Calculated properties

Task: estimate the r2SCAN meta-GGA result for the (010) surface of TiMo3 in Immm, no. 71 (6.6 Å thick film).
Answer: electronic density of states near the Fermi level (within about 0.2 eV) 1.258 states/eV per atom

Q: What does DFT (PBEsol) give for a neutral H interstitial in In6ReO12 in R-3 (38-atom cell)?
A: The electronic density of states near the Fermi level (within about 0.4 eV) is 0.185 states/eV per atom, the spin polarisation near the Fermi level is 63.59 %, the M_tot per cell is 2.95 μ_B and the highest spin magnetic moment among all atomic sites is 0.905 μ_B.

When Au3Cu (phase not stated) is measured, the formation enthalpy is -16.1 kJ/mol, or -0.0417 eV/atom (298 K).
Q: What does HSE06 hybrid DFT give for Au3Cu in Pmmn, no. 59 (remark: doubtful: it includes the strain energy of another functional's geometry)?
A: The formation energy is -0.03 eV/atom.

Q: What does DFT (PBEsol) give for Ga2Al2NP3 in P3m1, no. 156?
A: The elastic constant C44 is 42.50 GPa, the Poisson's ratio (Hill) is 0.286, the Vickers hardness (empirical model) is 7.375 GPa, the polycrystalline P-wave velocity is 6.802 km/s, the S-wave velocity of the polycrystalline material is 3.721 km/s and the Debye temperature from elastic constants is 474.3 K.

Task: estimate the HSE06 hybrid DFT result for Co substituting for Ta in TaSi2 in P3112 (1 in 9).
Answer: electronic density of states near the Fermi level (within about 0.4 eV) 0.236 states/eV per atom

Task: estimate the DFT-LDA result for Mg2Cd3STe4 in R3m.
Answer: directional harmonic mean hole mass ⟨1/mh*⟩⁻¹ 0.235 m₀

Task: estimate the HSE06 hybrid DFT result for Ag3La2GaO6 in C2/m, no. 12.
Answer: volumetric mass density 6.375 g/cm3, mean distance to the closest neighbouring atom 2.107 Å, a-axis lattice constant 6.106 Å, lattice constant b 10.63 Å, c-axis length 6.487 Å and conventional-cell β 108.3 °

Q: What does r2SCAN meta-GGA give for Ba substituting for La in LaYbS3 in Cmcm (1 in 6) (remark: doubtful)?
A: The electronic density of states near the Fermi level (within about 0.4 eV) is 2.441 states/eV per atom.

Q: What does DFT (PBEsol) give for the (10-10) surface of Fe2Co3Ga in P-3m1, no. 164 (6.9 Å thick film)?
A: The E_vac − EF is 4.57 eV.

Task: estimate the DFT (PBEsol) result for SnCd3Se4 in I-42m, no. 121.
Answer: volume 30.1 Å3/atom

Q: What does r2SCAN meta-GGA give for cadmium at the scandium position (site 2 of 2) in Sc2PbHfO6 in R3, no. 146 (1/8 substitution)?
A: The M_tot per cell is 1 μ_B and the highest spin magnetic moment among all atomic sites is 0.172 μ_B.

Task: estimate the HSE06 hybrid DFT result for the (11-20) surface of La2AsBi in R-3m (8.9 Å film).
Answer: calculated Eg^dir 0.677 eV